DFT results

Task: estimate the PBEsol result for Ti₅Ag₃Ga₂ in No. 156.
Answer: ΔH_f -0.1 eV atom⁻¹

Q: What does LDA give for BaGaP2O8 in C2/m (remark: doubtful: it includes the strain energy of another functional's geometry)?
A: The ΔH_f is -2.6 eV atom⁻¹.

Q: What does PET-OMat-S (machine-learned potential) give for ZnY₂GeN₄ in No. 121?
A: The ΔH_f is -0.8 eV atom⁻¹.

Q: What does SevenNet-l3i5 (machine-learned potential) give for FeCo₂Rh in No. 119?
A: The ΔH_f is 0.0 eV atom⁻¹.